Computed values

bare TiO2 anatase (101) surface, surface Ti atom (bonded to 5 O, and to F of the adsorbate; 0.7 Å below the adsorbate-free surface's top heavy atom; one of 2 alike) beside intact adsorbed ClF3, coverage 0.86 per nm²
functional: PBEsol ΔSCF on r2SCAN+rVV10 geometries
remark: its lab check passed, but had no case like this; its calibration, in a metal, may not carry over; at best metastable, as a reacted form is lower; less sure for a transition metal in a compound
Ti 2p3/2 BE (vs. E_vac of the adsorbate-free surface, one-point calibration to experiment): 462.99 eV

bare C54-TiSi2(001), surface Ti atom (bonded to 8 Si, and to N of the adsorbate; 0.1 Å above the adsorbate-free surface's top heavy atom; one of 2 alike) beside intact adsorbed HfCp(NMe2)3, coverage 0.64 per nm²
functional: PBEsol ΔSCF on r2SCAN+rVV10 geometries
remark: its lab check passed, but had no case like this; the thin slab distorts; the surface is metastable, as it has a lower form; partly dissociated, with a bond stretched by over 18%; its calibration, in a metal, may not carry over; at best metastable, as a reacted form is lower
binding energy of the Ti 2p3/2 photoemission line (zero at the Fermi level, calibrated using one measured line): 454.04 eV

bare TiN (100) substrate, surface Ti atom (bonded to 5 N, and to N of the adsorbate; level with the adsorbate-free surface's top heavy atom; one of 4 alike) beside the adsorbed product of the step Sn(NMe2)4 → Sn(NMe2)3* + NMe2*, coverage 0.86 per nm²
functional: PBEsol ΔSCF on r2SCAN+rVV10 geometries
remark: its lab check passed, but had no case like this; its calibration, in a metal, may not carry over; the product may have lower forms
binding energy of the Ti 2p3/2 photoemission line (zero at the Fermi level, calibrated using one measured line): 455.01 eV